Computed values

At the r²SCAN+rVV10 level, a cubic GaN(100)/NaI(100) stack shows a work of separation of 1.16 J/m², a shortest distance across of 2.38 Å and an interface dipole of -0.40 eV.